Simulation summary

| Formula | Case | Method | Mean r(Zn–C) [Å] | min. intermol. H-H dist. [Å] | Smallest intermolecular C–H separation [Å] | min. intermol. C-C dist. [Å] | min. intermol. Zn-Zn dist. [Å] |
|---|---|---|---|---|---|---|---|
| solid Zn(Me)2 | molecular crystal, SG P21/c, 4 f.u./primitive cell | rev-vdW-DF2 | 1.944 | 2.46 | 3.09 | 3.70 | 3.75 |